Calculated properties

crystal, symmetry, system, theory, remark, surface energy per unit area [J/m²], measured
chalcopyrite copper aluminum diselenide, I-42d, "(110) facet, 4.0 Å thick", PBE, -, 0.28, -
TaMoN2, P6_3/mmc, "(11-20) facet, 7.3 Å thick", rev-vdW-DF2, doubtful: it includes the strain energy of another functional's geometry, 3.10, -
Ta2NbSi6, C222, "(001) surface, 13.1 Å film", SevenNet-l3i5 (machine-learned potential), -, 1.74, -
L12 MnPt3, Pm-3m, "(111) surface, 8.9 Å film", PET-OMat-S (machine-learned potential), -, 1.57, -
rutile (titanium dioxide), -, "(100) facet, 9.2 Å thick", MACE-MPA-0+D3(BJ) (machine-learned potential), -, 1.02, "TiO2 (rutile, P42/mnm): mean surface energy = 2.2 J/m² (anhydrous surface)"
Ti5VC6, C2/m, "(010) facet, 4.5 Å thick", PBEsol, -, 3.92, -
stishovite (silica), P4_2/mnm, "(100) facet, 10.6 Å thick", non-SCC DFTB (tight binding), -, 0.88, "SiO2 (amorphous): mean surface energy = 0.26 J/m² (296 K, total surface energy (enthalpy), heat of solution)"
CoPd2Ni3, Amm2, "(010) facet, 5.6 Å thick", r²SCAN, doubtful: it includes the strain energy of another functional's geometry, 2.03, -
W2GeSi3, Cmmm, "(010) facet, 7.9 Å thick", PBE, doubtful: it includes the strain energy of another functional's geometry, 2.06, -
YSc2AlN4, R3m, "(11-20) facet, 6.4 Å thick", PBE, -, 1.93, -
Sc2InN3, Immm, "(010) facet, 4.6 Å thick", r²SCAN, -, 1.13, -
CoNiCu, P3m1, "(11-20) facet, 3.7 Å thick", PBEsol, -, 2.46, -
Zr2TaC2N, I4/mmm, "(001) surface, 6.8 Å film", LDA, doubtful: it includes the strain energy of another functional's geometry, 2.05, -
AgAl, R-3m, "(11-20) facet, 10.2 Å thick", WC, doubtful: it includes the strain energy of another functional's geometry, 1.01, -
CoAu, P4/mmm, "(110) facet, 9.8 Å thick", PBEsol, doubtful: it includes the strain energy of another functional's geometry, 1.71, -
monoclinic hafnium oxide, -, "(010) facet, 10.3 Å thick", LDA, doubtful: it includes the strain energy of another functional's geometry, 3.07, -
MnCo, P-6m2, "(11-20) facet, 7.3 Å thick", r²SCAN, doubtful, 3.73, -
rock-salt RbH, Fm-3m, "(110) surface, 8.4 Å film", PBEsol, -, 0.27, -
PtPdTe4, P2_1/c, "(001) facet, 13.3 Å thick", r2SCAN+rVV10, doubtful: it includes the strain energy of another functional's geometry, 0.43, -
w-BN, P63mc, "(10-10) surface, 8.8 Å film", PBEsol, -, 2.28, -
titanium monoselenide, Pnma, "(100) facet, 6.4 Å thick", PET-OMAD-S (machine-learned potential), "doubtful: the cells may differ in a second way, such as a distortion that only some of them made, so their differences needn't come from the stated change", 1.45, -
copper monotelluride, Fm-3m, "(110) facet, 9.5 Å thick", r²SCAN, doubtful: it includes the strain energy of another functional's geometry, 0.53, -
Cd2SSe, P3m1, "(11-20) surface, 8.6 Å film", PBE, -, 0.25, -
CaPbS2, R-3m, "(11-20) facet, 8.1 Å thick", PBEsol, -, 0.64, -
PdNiGeSi, Pmn2_1, "(100) facet, 6.9 Å thick", BLYP, doubtful: it includes the strain energy of another functional's geometry, 0.99, -
AuAg, R-3m, "(10-10) facet, 4.2 Å thick", revPBE, doubtful: it includes the strain energy of another functional's geometry, 0.63, -
ilmenite magnesium metastannate, -, "(0001) facet, 4.7 Å thick", revPBE+D3(BJ), doubtful: it includes the strain energy of another functional's geometry, 1.52, -
rock-salt zinc oxide, Fm-3m, "(110) facet, 6.1 Å thick", PW91, doubtful: it includes the strain energy of another functional's geometry, 1.32, -
BeZnO2, I-42d, "(110) facet, 7.6 Å thick", PBE, -, 1.03, -
SnSiC2, R3m, "(11-20) surface, 10.0 Å film", r²SCAN, doubtful: it includes the strain energy of another functional's geometry, 2.00, -
rock-salt yttrium arsenide, Fm-3m, "(001) facet, 17.5 Å thick", LDA, -, 0.85, -
Ga3As2Sb, I-4m2, "(100) surface, 10.3 Å film", PBE, doubtful: it includes the strain energy of another functional's geometry, 0.49, -